{"formula": "near-interface V_Si-3H complex at SiO2 on Si0.75Ge0.25(001) coherently strained to Si", "case": "depth in Si0.75Ge0.25 = 3.5 Å, relative to interface 1", "xc": "TASK", "remark": "one site in one model; shallow levels aren't counted", "stable charge with the Fermi level at the VBM of Si0.75Ge0.25 [e]": 0.00, "stable charge with the Fermi level at the CBM of Si0.75Ge0.25 [e]": -1}